Compound & Space group & Case & Functional & Remark & Result \\
\hline
Si & - & C_i-Au_Si, net magnetization 1 μB (q = 0), 0 μB (q = -1) & DFT-r2SCAN & the spin is unsure; the same atoms are lower as another defect; may be a broken-symmetry spin state; such energies were too low in their lab check & vertical photoluminescence energy for electron capture at charge 0 0.31 eV; vertical photoionisation energy for electron release from charge state -1 0.43 eV; Eem for hole capture at q = -1 (vertical, if radiative) 0.35 eV; vertical absorption energy for exciting a valence band electron to the defect at charge 0 0.47 eV \\
rhombohedral LaAlO3 & R-3c & Co on Al's site, net spin 0 μB at charge 0 and 1 μB at charge -1, in a metastable form at charge -1 & DD-r²SCAN & a lower electronic state was found; such values missed their lab check & vertical photoluminescence energy for electron capture at charge 0 1.34 eV; vertical photoionisation energy for electron release from charge state -1 4.20 eV; Eem for hole capture at q = -1 (vertical, if radiative) 2.04 eV; vertical absorption energy for exciting a valence band electron to the defect at charge 0 4.90 eV \\
cubic Sc2O3 & - & v_O, net magnetization 0 μB (q = +2), 1 μB (q = +1) & HISS & such values missed their lab check & vertical photoluminescence energy for electron capture at charge +2 1.42 eV; vertical photoionisation energy for electron release from charge state +1 3.86 eV; Eem for hole capture at q = +1 (vertical, if radiative) 2.80 eV; vertical absorption energy for exciting a valence band electron to the defect at charge +2 5.23 eV \\
α-Al2O3 & - & C_Al, net magnetization 1 μB (q = 0), 0 μB (q = -1) & DFT-r2SCAN & it has rearranged away from the named sites; such energies were too low in their lab check & vertical photoluminescence energy for electron capture at charge 0 0.27 eV; vertical photoionisation energy for electron release from charge state -1 5.59 eV; Eem for hole capture at q = -1 (vertical, if radiative) 1.56 eV; vertical absorption energy for exciting a valence band electron to the defect at charge 0 6.88 eV \\
monoclinic ZrO2 & P21/c, monoclinic & As_O, at the O site with 3 Zr neighbors (average distance 2.09 Å), spin moment 0 μB in the +1 charge state and 1 μB in the 0 charge state, with the +1 charge state in a metastable structure & DFT-HSE06 & it has rearranged away from the named sites; one charge is never the lowest (negative U); such energies were too low in their lab check & vertical photoluminescence energy for electron capture at charge +1 0.10 eV; vertical photoionisation energy for electron release from charge state 0 3.29 eV \\
A-type La2O3 & - & Sb_La, net magnetization 1 μB (q = +1), 0 μB (q = 0) & DFT-HSE06 & one charge is never the lowest (negative U); such energies were too low in their lab check & vertical photoluminescence energy for electron capture at charge +1 2.18 eV; vertical photoionisation energy for electron release from charge state 0 4.55 eV \\
AlN & - & Al_N, net magnetization 1 μB (q = -1), 0 μB (q = -2) & DFT-HSE06 & such energies were too low in their lab check & vertical photoluminescence energy for electron capture at charge -1 0.27 eV; vertical photoionisation energy for electron release from charge state -2 1.59 eV; Eem for hole capture at q = -2 (vertical, if radiative) 4.00 eV; vertical absorption energy for exciting a valence band electron to the defect at charge -1 5.32 eV \\
ordered Hf0.5Zr0.5O2 & Pc, monoclinic & Ti_Hf, net magnetization 0 μB (q = 0), 1 μB (q = -1) & DFT-r2SCAN & such energies were too low in their lab check & vertical photoluminescence energy for electron capture at charge 0 0.29 eV; vertical photoionisation energy for electron release from charge state -1 2.12 eV \\
bixbyite In2O3 & - & Cd_In, In site with O coordination number 6 and average bond distance 2.19 Å, supercell moment 1 μB for charge 0, 0 μB for charge -1 & HISS & such values missed their lab check & vertical photoluminescence energy for electron capture at charge 0 1.75 eV; vertical photoionisation energy for electron release from charge state -1 3.15 eV \\
cassiterite (SnO2) & - & Os_Sn, net magnetization 1 μB (q = +3), 0 μB (q = +2) & DD-r²SCAN & a lower electronic state was found; such values missed their lab check & vertical photoluminescence energy for electron capture at charge +3 2.62 eV; vertical absorption energy for exciting a valence band electron to the defect at charge +3 1.37 eV \\
ZrSiO4 & I41/amd, tetragonal & N_O, net magnetization 0 μB (q = +1), 1 μB (q = 0) & DFT-HSE06 & one charge is never the lowest (negative U); the same atoms are lower as another defect; a lower electronic state was found; such energies were too low in their lab check & vertical photoluminescence energy for electron capture at charge +1 0.40 eV; vertical absorption energy for exciting a valence band electron to the defect at charge +1 6.06 eV \\
4H-SiC & - & C_i-Sc_Si, quasi-cubic (k) Si site, total magnetic moment 1 μB for q = 0 and 0 μB for q = -1, metastable configuration for q = -1 & DFT-HSE06 & such energies were too low in their lab check & vertical photoluminescence energy for electron capture at charge 0 0.53 eV; vertical photoionisation energy for electron release from charge state -1 1.68 eV; Eem for hole capture at q = -1 (vertical, if radiative) 1.46 eV; vertical absorption energy for exciting a valence band electron to the defect at charge 0 2.61 eV \\
α-quartz SiO2 & - & v_O-Zr_Si, net magnetization 1 μB (q = +1), 0 μB (q = 0) & HISS & one charge is never the lowest (negative U); such values missed their lab check & vertical photoluminescence energy for electron capture at charge +1 3.92 eV; vertical photoionisation energy for electron release from charge state 0 7.10 eV; Eem for hole capture at q = 0 (vertical, if radiative) 1.87 eV; vertical absorption energy for exciting a valence band electron to the defect at charge +1 5.05 eV \\
MgO & - & Pd_Mg, net magnetization 0 μB (q = +2), 1 μB (q = +1) & DD-r²SCAN & such values missed their lab check & vertical photoluminescence energy for electron capture at charge +2 4.44 eV; vertical photoionisation energy for electron release from charge state +1 7.65 eV; Eem for hole capture at q = +1 (vertical, if radiative) 0.98 eV; vertical absorption energy for exciting a valence band electron to the defect at charge +2 4.18 eV \\
zinc-blende ZnS & - & Ni_Zn, net magnetization 2 μB (q = 0), 1 μB (q = -1) & HISS & such values missed their lab check & vertical photoluminescence energy for electron capture at charge 0 1.09 eV; vertical photoionisation energy for electron release from charge state -1 1.62 eV; Eem for hole capture at q = -1 (vertical, if radiative) 2.30 eV; vertical absorption energy for exciting a valence band electron to the defect at charge 0 2.83 eV \\
monoclinic HfO2 & - & Sn_Hf-C_O, at the O site with 4 Hf neighbors (average distance 2.20 Å), spin moment 2 μB in the 0 charge state and 1 μB in the -1 charge state, with the 0 charge state in a metastable structure & HISS & one charge is never the lowest (negative U); the host also self-traps holes; such values missed their lab check & Eem for hole capture at q = -1 (vertical, if radiative) 2.23 eV; vertical absorption energy for exciting a valence band electron to the defect at charge 0 4.39 eV \\